crystal  symmetry  system  functional  remark  result
alpha-Al2O3  R-3c, No. 167  C_Al-H_i, charge -1, spin 1/2, about C1 symmetry, nucleus: Al with 6 O at 1.83 to 2.02 Å, 2.94 Å from the atom with the most spin  HSE06  this charge is never the stable one  quadrupole coupling eQVzz/h of ²⁷Al 8.21 MHz; field-gradient asymmetry η 0.19; net spin on the atom (in its Voronoi cell) 0.002 electrons; net s spin on the atom (in its PAW sphere) 0.001 electrons; net p spin on the atom (in its PAW sphere) 0.001 electrons
AlN  -  C_N-v_N, charge -1, spin 1/2, about Cs symmetry, nucleus: Al with 3 N at 1.89 to 1.91 Å, 3.07 Å from the atom with the most spin  DD-PBE0 on HSE06 geometries  -  quadrupole coupling eQVzz/h of ²⁷Al 5.61 MHz; net spin on the atom (in its Voronoi cell) 0.159 electrons